Calculations on CsSbTe2 (space group R3m, no. 160) with AK13 yield a mean electronic relative permittivity of 9.805 and a long-wavelength refractive index (mean over directions) of 3.131.
Calculations on SrPdH4 (space group Immm, no. 71) with N12 yield a mean electronic relative permittivity of 5.310 and a long-wavelength refractive index (mean over directions) of 2.304.
With r²SCAN, we obtain for K2ThSnSe3S (space group Pm, no. 6) a mean electronic relative permittivity of 5.928 and a long-wavelength refractive index (mean over directions) of 2.435.
Calculations on Ga3AlP2As2 (space group Fmm2, no. 42) (strained +3.6% in shear between [010] and [001]) with GGA-PBEsol (remark: doubtful) yield a mean electronic relative permittivity of 11.17 and a long-wavelength refractive index (mean over directions) of 3.341.